Calculated properties

| Compound | Space group | Method | Bulk elastic modulus [GPa] |
|---|---|---|---|
| orthorhombic Pt$_4$Ir$_3$ | No. 44 | SevenNet-0 (machine-learned potential) | 267 |